Calculated properties

Compound, Symmetry, Method, Formation energy per atom [eV/atom]
Ti2W4Al2C5, P-6m2, r2SCAN meta-GGA, -0.42
half-Heusler RuVSb, F-43m, r2SCAN+rVV10, -0.31
Cu4ZrBa, P6/mmm, DFT (PBE), -0.08
Mn3Ni4Sb3, Imm2, r2SCAN meta-GGA, -0.30